Crystal; Space group; Functional; Result
K₃TlCl₄; I4/mmm, No. 139; r2SCAN+rVV10 shifted to the HSE06 gap; "refractive index perpendicular to the c axis at 589 nm 1.76; refractive index along the c axis at 589 nm 1.72"
Hf₃Mo₂Ga₃; P6₃/mcm, No. 193; r²SCAN; "Im ε_inter at ħω = 3 eV 16; Im ε_inter at ħω = 5 eV 9.5"
Cu₂AuZnAl; P2₁/m, No. 11; r²SCAN; "Al quadrupolar coupling constant CQ (absolute value) 5.63 MHz; position of the highest-frequency peak in the aluminum NQR spectrum 1.60 MHz"
Na₂Al₂Si₃O₁₀·3H₂O; Cc, No. 9; r²SCAN; VB1–VB2 splitting 0.00 eV
Sr₄MnSnO₈; P4/mmm, No. 123; r2SCAN+U; "distance to the convex hull 30 meV/atom; D_calc 5.57 g/cc; E_form (SOC) -2.701 eV/atom"
Y₅MgIn₃; P6₃/mcm, No. 193; r²SCAN; "In quadrupolar coupling constant CQ (absolute value) 133 MHz; position of the highest-frequency peak in the indium NQR spectrum 21.9 MHz"
Ba₂MgSn₃; Cm, No. 8; HSE; calculated band gap in the presence of spin-orbit coupling 0.00 eV
SrY(BO₃)₂; R3̄, No. 148; r²SCAN; "second-order elastic constant C11 168 GPa; second-order elastic constant C12 74.1 GPa; second-order elastic constant C13 69.5 GPa; second-order elastic constant C33 94.5 GPa; second-order elastic constant C44 35.7 GPa; second-order elastic constant C14 18.2 GPa"
mercury(II) metavanadate (HgV₂O₆); Pbca, No. 61; r2SCAN shifted to the HSE06 gap; "direct optical absorption onset E_onset at 1 μm⁻¹ 3.45 eV; calculated E_onset − Eg 0.06 eV; direct optical absorption onset E_onset at 10 μm⁻¹ 3.77 eV; coefficient of direct absorption for 589 nm light 0.00 per μm; ideal solar conversion efficiency of a 0.5 micron thick PV cell without phonon-assisted absorption 1.5 %"
CsCuCdO2; P2/c; r²SCAN; formation enthalpy -1.10 eV/atom
Pa₂RhC₂; I4/mmm, No. 139; r²SCAN; "ωp 3.83 eV; vF,rms 4.09 ×10⁵ m/s; interconnect figure of merit ρλ 15.0 ×10⁻¹⁶ Ω m²; smallest intraband plasma frequency 1.85 eV; plasma frequency along the direction where it is highest 4.50 eV; ρλ product along the best axis 11.1 ×10⁻¹⁶ Ω m²"
Sc4Ir7Ge6; Im-3m; r²SCAN; bulk elastic modulus 193 GPa